First-principles data

When NTiW (space group P3m1) (under uniaxial strain of +3% in the [0001] direction, other dimensions fixed) is calculated with revTPSS, the DOS near EF (about ±0.2 eV) is 0.455 states/eV per atom and the average Fermi velocity is 5.126 10⁵ m/s. When beta-AlLi (+1.5% equibiaxial strain in (001), other strain components zero) is calculated with revPBE, the DOS near EF (about ±0.2 eV) is 0.189 states/eV per atom, the average Fermi velocity is 5.617 10⁵ m/s, the energy relative to the unstrained structure is 2.865 meV atom⁻¹ and the average in-plane normal stress (+ tensile, − compressive) is 1.537 GPa.